Relaxed structures from a DFT study of CH3CHI adsorbed on Ru(0001) precovered with 2.5 acac per nm²

They can include metastable forms and reference structures, such as a clean host or a free molecule. Learned potentials proposed many of the starting structures, and made any amorphous part.

A slab (C22H32IO8Ru100), relaxed in rev-vdW-DF2 with the first 50 atoms held:
163
Lattice="13.5531 0 0 -6.7765 11.7373 0 0 0 25" pbc="T T F"
Ru 0 1.565 6
Ru 2.711 1.565 6
Ru 5.421 1.565 6
Ru 8.132 1.565 6
Ru 10.842 1.565 6
Ru -1.355 3.912 6
Ru 1.355 3.912 6
Ru 4.066 3.912 6
Ru 6.777 3.912 6
Ru 9.487 3.912 6
Ru -2.711 6.26 6
Ru 0 6.26 6
Ru 2.711 6.26 6
Ru 5.421 6.26 6
Ru 8.132 6.26 6
Ru -4.066 8.607 6
Ru -1.355 8.607 6
Ru 1.355 8.607 6
Ru 4.066 8.607 6
Ru 6.776 8.607 6
Ru -5.421 10.955 6
Ru -2.711 10.955 6
Ru 0 10.955 6
Ru 2.711 10.955 6
Ru 5.421 10.955 6
Ru 1.355 0.782 8.138
Ru 4.066 0.782 8.138
Ru 6.777 0.782 8.138
Ru 9.487 0.782 8.138
Ru 12.198 0.782 8.138
Ru 0 3.13 8.138
Ru 2.711 3.13 8.138
Ru 5.421 3.13 8.138
Ru 8.132 3.13 8.138
Ru 10.843 3.13 8.138
Ru -1.355 5.477 8.138
Ru 1.355 5.477 8.138
Ru 4.066 5.477 8.138
Ru 6.777 5.477 8.138
Ru 9.487 5.477 8.138
Ru -2.711 7.825 8.138
Ru 0 7.825 8.138
Ru 2.711 7.825 8.138
Ru 5.421 7.825 8.138
Ru 8.132 7.825 8.138
Ru -4.066 10.172 8.138
Ru -1.355 10.172 8.138
Ru 1.355 10.172 8.138
Ru 4.066 10.172 8.138
Ru 6.777 10.172 8.138
Ru -5.423 10.944 10.224
Ru -0.016 1.574 10.269
Ru 2.72 1.579 10.279
Ru 5.425 1.564 10.297
Ru 8.129 1.565 10.267
Ru 10.848 1.552 10.284
Ru -1.36 3.917 10.274
Ru 1.342 3.913 10.27
Ru 4.078 3.917 10.274
Ru 6.775 3.908 10.274
Ru 9.488 3.918 10.271
Ru -2.706 6.253 10.264
Ru -0.006 6.259 10.311
Ru 2.719 6.275 10.282
Ru 5.415 6.268 10.284
Ru 8.135 6.254 10.281
Ru -4.064 8.611 10.282
Ru -1.35 8.6 10.278
Ru 1.354 8.607 10.274
Ru 4.055 8.61 10.273
Ru 6.775 8.597 10.269
Ru -2.732 10.961 10.287
Ru 0.005 10.967 10.268
Ru 2.715 10.954 10.26
Ru 5.42 10.953 10.28
Ru 1.339 0.83 12.326
Ru 9.508 0.757 12.31
Ru 8.134 3.132 12.304
Ru 10.815 3.091 12.327
Ru -0.002 3.151 12.31
Ru 2.702 3.159 12.309
Ru 1.376 5.481 12.335
Ru 4.048 5.473 12.325
Ru 6.813 5.469 12.343
Ru -0.016 7.831 12.314
Ru 8.136 7.812 12.348
Ru -2.692 7.857 12.317
Ru -1.372 10.144 12.301
Ru 4.083 10.187 12.311
Ru 6.778 10.151 12.313
Ru 4.032 0.763 12.368
Ru 6.793 0.767 12.355
Ru 12.235 0.752 12.398
Ru 5.421 3.145 12.351
Ru 9.527 5.457 12.352
Ru 2.671 7.878 12.404
Ru 5.392 7.859 12.389
Ru -4.055 10.188 12.398
Ru 1.32 10.19 12.422
Ru -1.326 5.473 12.524
O 2.909 4.736 14.111
C -5.344 11.309 14.12
O 3.738 0.338 14.348
H -6.019 10.441 14.347
O 6.915 0.415 14.374
O 12.918 0.826 14.365
C 0.714 0.859 14.393
O 10.823 2.902 14.425
O 5.438 3.184 14.37
O 9.942 5.533 14.363
C -2.303 5.853 14.428
C 1.146 11.274 14.449
C 5.333 7.736 14.501
C 0.822 9.843 14.478
C -3.908 11.05 14.458
C -1.283 4.769 14.603
O 2.458 8.089 14.551
H 9.51 1.026 14.681
I 7.301 6.693 14.739
H -2.556 7.982 14.724
H -0.241 9.683 14.74
H 4.657 6.94 14.846
C 9.154 0.081 15.14
C -1.889 3.549 15.099
H 0.922 2.836 15.186
H -0.418 5.106 15.174
C -2.042 7.126 15.203
C 1.702 8.879 15.168
H 3.214 11.107 15.166
H -0.968 7.354 15.261
H 4.397 9.497 15.277
H 6.15 9.602 15.318
C 1.3 1.824 15.393
H 2.396 1.832 15.351
C 3.093 4.761 15.412
C 5.31 8.91 15.46
C 5.272 3.475 15.585
H 1.459 6.127 15.617
H -4.268 9.272 15.661
H -2.59 9.908 15.725
C -3.652 10.182 15.67
C 4.185 4.236 16.093
H 8.876 0.355 16.179
H 7.301 3.379 16.243
C 1.974 5.366 16.215
H -2.463 7.028 16.224
H 0.978 1.536 16.413
H 6.407 1.86 16.378
C 6.325 2.948 16.526
C -1.72 3.15 16.537
H 1.251 4.578 16.482
H 5.299 8.588 16.518
H 11.807 2.056 16.625
H -3.896 10.764 16.579
C 1.659 8.817 16.669
H -0.795 3.545 16.975
H 0.71 8.351 16.992
H 10.981 3.569 17.102
H 2.496 8.229 17.064
H 1.671 9.831 17.096
H 4.17 4.373 17.175
H 2.342 5.806 17.151
H 6.112 3.181 17.577

A slab (C22H32IO8Ru100), relaxed in rev-vdW-DF2 with the first 50 atoms held:
163
Lattice="13.5531 0 0 -6.7765 11.7373 0 0 0 25" pbc="T T F"
Ru 0 1.565 6
Ru 2.711 1.565 6
Ru 5.421 1.565 6
Ru 8.132 1.565 6
Ru 10.842 1.565 6
Ru -1.355 3.912 6
Ru 1.355 3.912 6
Ru 4.066 3.912 6
Ru 6.777 3.912 6
Ru 9.487 3.912 6
Ru -2.711 6.26 6
Ru 0 6.26 6
Ru 2.711 6.26 6
Ru 5.421 6.26 6
Ru 8.132 6.26 6
Ru -4.066 8.607 6
Ru -1.355 8.607 6
Ru 1.355 8.607 6
Ru 4.066 8.607 6
Ru 6.776 8.607 6
Ru -5.421 10.955 6
Ru -2.711 10.955 6
Ru 0 10.955 6
Ru 2.711 10.955 6
Ru 5.421 10.955 6
Ru 1.355 0.782 8.138
Ru 4.066 0.782 8.138
Ru 6.777 0.782 8.138
Ru 9.487 0.782 8.138
Ru 12.198 0.782 8.138
Ru 0 3.13 8.138
Ru 2.711 3.13 8.138
Ru 5.421 3.13 8.138
Ru 8.132 3.13 8.138
Ru 10.843 3.13 8.138
Ru -1.355 5.477 8.138
Ru 1.355 5.477 8.138
Ru 4.066 5.477 8.138
Ru 6.777 5.477 8.138
Ru 9.487 5.477 8.138
Ru -2.711 7.825 8.138
Ru 0 7.825 8.138
Ru 2.711 7.825 8.138
Ru 5.421 7.825 8.138
Ru 8.132 7.825 8.138
Ru -4.066 10.172 8.138
Ru -1.355 10.172 8.138
Ru 1.355 10.172 8.138
Ru 4.066 10.172 8.138
Ru 6.777 10.172 8.138
Ru -0.012 1.554 10.266
Ru 2.717 1.563 10.274
Ru 5.426 1.569 10.261
Ru 8.135 1.572 10.277
Ru 10.841 1.564 10.285
Ru -1.346 3.908 10.268
Ru 1.354 3.923 10.272
Ru 4.068 3.903 10.293
Ru 6.777 3.904 10.276
Ru 9.479 3.91 10.271
Ru -2.712 6.265 10.268
Ru 0.012 6.263 10.294
Ru 2.705 6.256 10.269
Ru 5.423 6.267 10.277
Ru 8.133 6.271 10.293
Ru -4.069 8.605 10.271
Ru -1.354 8.606 10.294
Ru 1.361 8.595 10.285
Ru 4.061 8.601 10.283
Ru 6.784 8.604 10.284
Ru -5.427 10.949 10.283
Ru 0.006 10.949 10.262
Ru 2.709 10.947 10.27
Ru -2.712 10.957 10.273
Ru 5.413 10.959 10.29
Ru 1.36 0.803 12.302
Ru 9.496 0.752 12.312
Ru 0.024 3.118 12.31
Ru 2.714 3.11 12.334
Ru 5.404 3.146 12.321
Ru 10.842 3.141 12.303
Ru -1.37 5.449 12.315
Ru 4.115 5.459 12.326
Ru 6.743 5.47 12.312
Ru 9.506 5.466 12.308
Ru -2.706 7.816 12.333
Ru 5.423 7.8 12.31
Ru -4.097 10.17 12.331
Ru -1.353 10.189 12.33
Ru 1.382 10.183 12.316
Ru 4.036 10.186 12.318
Ru 4.08 0.78 12.353
Ru 6.824 0.797 12.364
Ru 12.186 0.797 12.366
Ru 8.139 3.155 12.379
Ru 1.366 5.487 12.372
Ru -0.013 7.832 12.365
Ru 6.735 10.17 12.359
Ru 2.744 7.839 12.519
Ru 8.102 7.803 12.478
O 1.331 2.31 13.997
O -2.665 4.671 13.982
H -2.331 7.844 14.327
O 12.267 1.044 14.41
O 1.693 5.729 14.382
C 2.668 6.655 14.421
C -4.456 8.56 14.383
O -4.275 9.89 14.358
C 6.819 0.92 14.459
O 8.22 3.57 14.454
O -0.036 8.003 14.498
O 6.454 9.993 14.473
C 2.335 8.091 14.649
H 4.314 5.233 14.673
C 7.759 8.005 14.655
I -1.831 11.437 14.742
H 6.457 1.89 14.826
C -3.281 7.793 14.94
H 1.439 11.081 15.013
C 3.922 6.168 15.13
H -3.524 6.747 15.145
H 4.721 6.919 15.116
C 0.999 8.311 15.149
C 6.765 8.95 15.112
H 8.835 0.993 15.152
H 7.769 7.05 15.19
H 3.114 8.631 15.198
C 7.937 0.367 15.314
C 1.379 2.147 15.307
H -0.462 4.243 15.33
C -2.574 4.513 15.289
H 3.485 2.479 15.404
C 12.678 1.041 15.605
C 8.571 3.838 15.642
H -0.978 5.886 15.657
H 2.478 3.858 15.867
C -1.232 4.831 15.859
H -2.955 8.292 15.874
C 0.388 1.52 16.048
C 2.574 2.763 15.959
C 9.889 4.163 16.073
H 3.659 5.923 16.179
H 4.367 11.429 16.235
H 6.605 4.375 16.295
H 7.709 0.373 16.399
C 6.158 8.775 16.48
H 5.112 9.117 16.491
C 11.676 0.567 16.633
C 0.81 8.754 16.576
C 7.466 3.802 16.678
H -0.168 9.234 16.709
H 10.929 1.363 16.793
H 7.118 2.767 16.828
H 6.221 7.737 16.829
H -1.176 4.629 16.937
H 1.612 9.43 16.901
H 2.667 2.482 17.016
H 0.571 1.46 17.122
H 10.047 4.198 17.153
H 0.848 7.857 17.221
H 6.723 9.408 17.186
H 12.14 0.323 17.599
H 7.78 4.213 17.646

A slab (C22H32IO8Ru100), relaxed in rev-vdW-DF2 with the first 50 atoms held:
163
Lattice="13.5531 0 0 -6.7765 11.7373 0 0 0 25" pbc="T T F"
Ru 0 1.565 6
Ru 2.711 1.565 6
Ru 5.421 1.565 6
Ru 8.132 1.565 6
Ru 10.842 1.565 6
Ru -1.355 3.912 6
Ru 1.355 3.912 6
Ru 4.066 3.912 6
Ru 6.777 3.912 6
Ru 9.487 3.912 6
Ru -2.711 6.26 6
Ru 0 6.26 6
Ru 2.711 6.26 6
Ru 5.421 6.26 6
Ru 8.132 6.26 6
Ru -4.066 8.607 6
Ru -1.355 8.607 6
Ru 1.355 8.607 6
Ru 4.066 8.607 6
Ru 6.776 8.607 6
Ru -5.421 10.955 6
Ru -2.711 10.955 6
Ru 0 10.955 6
Ru 2.711 10.955 6
Ru 5.421 10.955 6
Ru 1.355 0.782 8.138
Ru 4.066 0.782 8.138
Ru 6.777 0.782 8.138
Ru 9.487 0.782 8.138
Ru 12.198 0.782 8.138
Ru 0 3.13 8.138
Ru 2.711 3.13 8.138
Ru 5.421 3.13 8.138
Ru 8.132 3.13 8.138
Ru 10.843 3.13 8.138
Ru -1.355 5.477 8.138
Ru 1.355 5.477 8.138
Ru 4.066 5.477 8.138
Ru 6.777 5.477 8.138
Ru 9.487 5.477 8.138
Ru -2.711 7.825 8.138
Ru 0 7.825 8.138
Ru 2.711 7.825 8.138
Ru 5.421 7.825 8.138
Ru 8.132 7.825 8.138
Ru -4.066 10.172 8.138
Ru -1.355 10.172 8.138
Ru 1.355 10.172 8.138
Ru 4.066 10.172 8.138
Ru 6.777 10.172 8.138
Ru 0 1.565 10.269
Ru 2.713 1.585 10.3
Ru 5.417 1.57 10.273
Ru 8.141 1.562 10.265
Ru 10.84 1.562 10.279
Ru -1.353 3.901 10.256
Ru 1.369 3.907 10.254
Ru 4.056 3.904 10.281
Ru 6.767 3.909 10.3
Ru 9.488 3.911 10.268
Ru -2.716 6.269 10.285
Ru -0.007 6.27 10.256
Ru 2.731 6.257 10.255
Ru 5.425 6.252 10.28
Ru 8.131 6.254 10.28
Ru -4.078 8.597 10.303
Ru -1.348 8.615 10.311
Ru 1.342 8.598 10.273
Ru 4.07 8.615 10.27
Ru 6.783 8.596 10.264
Ru -5.429 10.939 10.255
Ru -2.719 10.949 10.271
Ru 0.004 10.943 10.271
Ru 2.702 10.964 10.283
Ru 5.413 10.954 10.252
Ru 1.335 0.756 12.327
Ru 4.099 0.754 12.316
Ru 6.818 0.785 12.295
Ru 12.196 0.809 12.311
Ru 8.168 3.134 12.323
Ru 10.883 3.108 12.306
Ru -1.345 5.439 12.307
Ru 9.527 5.439 12.336
Ru 4.062 5.501 12.314
Ru 1.349 5.552 12.336
Ru 2.766 7.822 12.299
Ru 5.372 7.832 12.311
Ru -4.118 10.179 12.335
Ru 4.074 10.156 12.301
Ru -0.006 3.099 12.373
Ru 5.375 3.1 12.371
Ru 2.656 3.17 12.418
Ru 6.765 5.464 12.354
Ru -2.697 7.83 12.389
Ru 0.031 7.813 12.382
Ru 8.101 7.804 12.397
Ru 1.376 10.146 12.359
Ru -1.39 10.223 12.351
Ru 6.711 10.18 12.384
Ru 9.545 0.782 12.472
H -2.03 8.057 14.086
O -1.889 11.517 14.123
C 0.256 4.987 14.154
O 7.174 0.948 14.268
H 8.009 3.606 14.288
H -0.862 5.13 14.301
C 8.422 1.403 14.353
O 5.072 2.963 14.408
O 2.039 3.339 14.369
C 0.7 3.586 14.427
O 9.644 5.528 14.388
C 0.973 6.231 14.443
C 9.526 6.838 14.408
O 0.258 7.373 14.369
C 6.636 10.321 14.431
O 6.74 5.573 14.464
O 1.57 10.102 14.47
C 8.22 7.468 14.612
C 9.495 0.453 14.652
I -4.863 11.351 14.739
H 12.289 0.407 14.804
C -2.836 7.643 14.838
C 8.534 2.807 14.894
C 7.031 6.726 14.933
H 6.85 9.383 14.938
H 9.566 3.135 15.066
H 8.306 8.423 15.132
H 10.315 0.896 15.22
H 2.737 7.181 15.21
H 4.693 10.608 15.159
C 2.247 10.907 15.156
C 5.659 11.132 15.226
H 2.766 5.387 15.305
H 5.151 7.664 15.35
C 2.135 6.278 15.401
H -3.14 8.547 15.375
C -1.643 11.722 15.38
H -1.083 3.065 15.549
H -2.171 7.015 15.451
H -0.651 9.82 15.54
H 0.23 1.851 15.636
C 4.859 2.528 15.582
C 0.007 2.923 15.602
H 7.951 2.857 15.834
C 6.032 7.296 15.911
C 4.935 1.195 16.051
C -1.24 10.506 16.167
H 4.943 4.55 16.272
H 5.927 11.228 16.296
H 1.746 6.337 16.436
H 0.374 3.38 16.542
H 6.437 8.108 16.527
H -2.143 9.973 16.51
C 4.535 3.59 16.61
H 5.678 6.483 16.56
C 2.444 10.57 16.61
H 3.439 3.683 16.679
H 2.324 9.491 16.775
H 3.417 10.914 16.984
H 4.927 1.105 17.14
H -0.662 10.78 17.059
H 1.67 11.101 17.192
H 4.925 3.338 17.606
